Calculated properties

Ca3Pd3Sn (Cmcm) / r²SCAN / elastic constant (C44) 18.9 GPa / elastic constant (C55) 22.4 GPa / elastic constant (C66) 26.0 GPa
orthorhombic Ag1 Mg1 Sr2 (Amm2) / r²SCAN (remark: metallic, and in good metals electrons carry most of the heat) / electronic thermal conductivity by Wiedemann Franz at 300 K 34 W/(m K) / bulk over shear modulus 2.46 / longitudinal sound speed 3.15 km/s / transverse sound speed 1.62 km/s / mean sound speed 1.81 km/s / Debye temperature 164 K / minimum lattice thermal conductivity 0.33 W/(m K)
Sc2Ru5SnB2 (P4/mbm) / r²SCAN / electrons per atom (filled shells, Sc 3d) 1.7 / band centre from the Fermi level (filled shells, Sc 3d) -2.06 eV / electrons per atom (filled shells, Ru 4d) 7.4 / band centre from the Fermi level (filled shells, Ru 4d) -2.30 eV / electrons per atom (filled shells, Sn 5s) 1.2 / band centre from the Fermi level (filled shells, Sn 5s) -8.42 eV
cubic Cd1 F6 Ni1 Tl2 (Fm-3m) / r²SCAN+U / mean Bader charge (Tl) 0.89 e / mean Bader charge (Cd) 1.50 e / mean Bader charge (Ni) 1.50 e / mean Bader charge (F) -0.80 e